B3LYP-D4/C-PCM with no outer waters gives [MoOF₃(HF)(H₂O)] in water (distorted Oh, 2S+1 = 2) a F-H bond length of the most positive H of 0.940 Å, a zero-point energy of 117.5 kJ/mol and a coordination number of Mo of 6.